F9Pd2Pt [P321] was studied in optB86b-vdW (remark: doubtful: it includes the strain energy of another functional's geometry), where its E_mix (ref. PdF3 and PtF3, both P321) equals -1.375 meV per atom.